Computed values

compound; theory; E − E_start [eV]
Si: silicon with 1 B and 1 Sn added, and 3 Si removed, in charge state −1, structure 1aaaba; PBEsol; -0.23
HfO2: monoclinic HfO2 with 2 N and 1 O added, structure 1a75b0; DFT-r2SCAN; -3.92